Simulation summary

Q: What does vdW-DF-cx give for NiSc$_2$La in P4/mmm, #123?
A: The density of states N(E) averaged over approximately E$_F$ ± 0.2 eV is 1.142 states/eV per atom and the mean Fermi velocity ⟨v$_F$⟩ is 3.060 10⁵ m/s.

Task: estimate the DFT (PBEsol) result for WSc$_5$YO$_{12}$ in P1, #1 (+1% isotropic strain within the (001) plane).
Answer: static dielectric constant κ 30.5

Task: estimate the mBEEF result for SnHgPb$_2$Se$_4$ in P2/m, #10.
Answer: heat of formation -0.32 eV/atom

Q: What does r²SCAN+D3(BJ) give for Zr$_2$NbSiC$_4$ in P3m1, #156?
A: The mean atomic volume is 14.2 A^3/atom.

Q: What does DFT (PBEsol) give for MgAl2GeN4 in I-42m?
A: The bulk elastic modulus is 180 GPa.

Task: estimate the LDA (VWN) result for MnOsAl in P4/nmm (-1% uniaxial strain along [100]).
Answer: density of states N(E) averaged over approximately E$_F$ ± 0.2 eV 0.897 states/eV per atom

Task: estimate the PET-OMat-S (machine-learned potential) result for Cs2CdO2 in I4/mmm.
Answer: stiffness matrix element C44 7.90 GPa, ν$_H$ 0.313, longitudinal sound speed in the polycrystalline material 2.609 km s⁻¹, transverse sound velocity v$_t$ of the polycrystalline aggregate 1.362 km s⁻¹ and Debye characteristic temperature from elastic data 145.7 K

Q: What does hybrid DFT (HSE06) give for Ti$_2$N in Pnnm, #58 (keeping the Hf$_2$N lattice)?
A: The density of states N(E) averaged over approximately E$_F$ ± 0.2 eV is 0.434 states/eV per atom.

Task: estimate the PET-MAD-S 1.6 (machine-learned potential) result for AlZnCa in F$\bar{4}$3m, #216 (remark: without LO-TO splitting).
Answer: ω$_{max}$(Γ) 207 cm-1

Task: estimate the DFT (r2SCAN) result for HfAsN in P4/nmm.
Answer: density of states N(E) averaged over approximately E$_F$ ± 0.2 eV 0.106 states/eV per atom

Q: What does DFT (PBEsol) give for AcCsSe$_2$ in P6$_3$/mmc, #194 (-0.8% isotropic strain within the (11$\bar{2}$0) plane)?
A: The mean atomic volume is 36.9 A^3/atom.

Task: estimate the DFT (PBEsol) result for CaScZn4 in Pmmm (-2% biaxial strain in the (001) plane).
Answer: lowest ω$_{opt}$(Γ) (< 0 if imaginary) 95.34 cm-1

Task: estimate the DFT (PBEsol) result for Sn2GeSiO8 in Cmm2.
Answer: mean atomic volume 10.3 A^3/atom

Q: What does DFT (PBEsol) give for Cs2SeF2BrCl3 in Fmm2 (remark: doubtful)?
A: The hole effective mass (harmonic mean over directions) is 1.970 m₀.

Q: What does SCAN0 give for AlYBa$_2$O$_5$ in Imma, #74 (keeping the Ba$_2$InAlO$_5$ lattice)?
A: The calculated direct band gap is 5.594 eV.

Task: estimate the PET-OMAD-S (machine-learned potential) result for AlCu$_2$Pt in P2/m, #10 (remark: without LO-TO splitting).
Answer: ω$_{max}$(Γ) 330 cm-1

Task: estimate the Stillinger-Weber (force field) result for Zn$_2$Hg$_3$CdTe$_6$ in P3m1, #156.
Answer: stiffness matrix element C44 14.11 GPa, ν$_H$ 0.336, longitudinal sound speed in the polycrystalline material 3.146 km s⁻¹, transverse sound velocity v$_t$ of the polycrystalline aggregate 1.564 km s⁻¹ and Debye characteristic temperature from elastic data 164.9 K

Q: What does DFT (PBEsol) give for AgNbTa in P4/nmm, #129?
A: The density of states N(E) averaged over approximately E$_F$ ± 0.2 eV is 0.651 states/eV per atom, the isotropic shear modulus μ (Hill approximation) is 52.23 GPa, the E$_{Hill}$ is 142.8 GPa, the stiffness matrix element C11 is 240.3 GPa, the stiffness matrix element C12 is 153.9 GPa and the stiffness matrix element C13 is 141.9 GPa.

Task: estimate the hybrid DFT (HSE06) result for Al$_3$AuPd$_2$ in P4/mmm, #123.
Answer: bulk elastic modulus 156 GPa

Q: What does hybrid DFT (HSE06) give for ordered AlP$_{0.6}$As$_{0.2}$Sb$_{0.2}$ in R3m, #160?
A: The calculated direct band gap is 1.448 eV.

Q: What does MS2 give for CuIrNi2Al4 in Pmm2?
A: The heat of formation is -0.62 eV/atom.

Task: estimate the DFT (PBEsol) result for LuTaN2O in Pmc21.
Answer: hole effective mass (harmonic mean over directions) 0.635 m₀, isotropic shear modulus μ (Hill approximation) 94.49 GPa, E$_{Hill}$ 239.5 GPa, ν$_H$ 0.267 and longitudinal sound speed in the polycrystalline material 5.234 km s⁻¹

Q: What does MS-B86bl give for RhV$_6$Si in Pm$\bar{3}$, #200?
A: The heat of formation is -0.40 eV/atom.

Q: What does MACE-MPA-0 (machine-learned potential) give for Nb2Fe in I4/mcm?
A: The isotropic shear modulus μ (Hill approximation) is 55.49 GPa, the E$_{Hill}$ is 151.5 GPa, the stiffness matrix element C11 is 268.4 GPa, the stiffness matrix element C12 is 155.9 GPa, the stiffness matrix element C13 is 142.9 GPa and the stiffness matrix element C33 is 271.5 GPa.

Q: What does HSE06+D3 give for hcp Ar in P63/mmc (at 2 GPa)?
A: The calculated E$_g$ is 10.60 eV.
In experiments on Ar (solid) at ambient pressure, the band gap is 14.2 eV (direct).

Q: What does DFT (PBEsol) give for Ruddlesden-Popper TiSr$_2$O$_4$ in I4/mmm, #139?
A: The calculated direct band gap is 2.125 eV.

Task: estimate the DFT (PBEsol) result for K2ZnO2 in I4/mmm, tetragonal.
Answer: lowest ω$_{opt}$(Γ) (< 0 if imaginary) 80.52 cm-1, average high-frequency dielectric constant 2.938, average lattice thermal conductivity at 300 K 3.118 W m⁻¹ K⁻¹, 300 K lattice thermal conductivity (LTC) transverse to the c axis 2.645 W m⁻¹ K⁻¹, κ$_L$ along the c axis at 300 K 4.063 W m⁻¹ K⁻¹ and average lattice thermal conductivity of the isotopically pure crystal at 300 K 3.157 W m⁻¹ K⁻¹

Task: estimate the hybrid DFT (HSE06) result for SnPtYLi in F$\bar{4}$3m, #216.
Answer: calculated E$_g$ 0.98 eV

Q: What does PBEsol+D3(BJ) give for LiK$_2$I$_2$Br in Immm, #71?
A: The hole effective mass (harmonic mean over directions) is 1.446 m₀.

Task: estimate the optB88-vdW result for RhRu in Pmma, #51.
Answer: density of states N(E) averaged over approximately E$_F$ ± 0.2 eV 1.201 states/eV per atom and mean Fermi velocity ⟨v$_F$⟩ 3.901 10⁵ m/s

Task: estimate the HISS+SOC result for NaAlHf2O6 in R3 (remark: doubtful).
Answer: hole effective mass (harmonic mean over directions) 1.444 m₀

Task: estimate the hybrid DFT (HSE06) result for CrF3 in R-3c.
Answer: largest single-site spin moment (m$_{max}$) 2.587 μB
As measured, it has an ordered moment of 3 μB (rhombohedral VF3 type, for Cr, neutron diffraction).